DFT results

CuBa2O2Se (P4/mmm, No. 123)
functional: DFT-r2SCAN
remark: without LO-TO splitting
highest-frequency Γ mode without LO–TO splitting: 423 cm⁻¹

VNb4S8 (P6_3/mmc, No. 194)
functional: DFT-r2SCAN
u_rms of Nb along c at 298 K: 0.064 Å
rms vibrational amplitude of niobium in a direction perpendicular to c at 298 K: 0.060 Å
u_rms of V along c at 298 K: 0.061 Å
rms vibrational amplitude of vanadium in a direction perpendicular to c at 298 K: 0.071 Å
u_rms of S along c at 298 K: 0.070 Å
rms vibrational amplitude of sulfur in a direction perpendicular to c at 298 K: 0.070 Å

AsP3 (Cm, No. 8), for T = 300 K
functional: r²SCAN+rVV10
cutoff frequency for 50% of the phonon heat transport in 100 nm grains: 100 cm⁻¹
cutoff frequency for 90% of the phonon heat transport in 100 nm grains: 178 cm⁻¹

GaLuO3 (P6_3cm, No. 185)
functional: DFT-r2SCAN
vibrational Helmholtz free energy at 50 K: 64 meV/atom
vibrational Helmholtz free energy at 100 K: 63 meV/atom
vibrational Helmholtz free energy at 200 K: 54 meV/atom
vibrational Helmholtz free energy at 298 K: 38 meV/atom
vibrational Helmholtz free energy at 600 K: -49 meV/atom
vibrational Helmholtz free energy at 1000 K: -219 meV/atom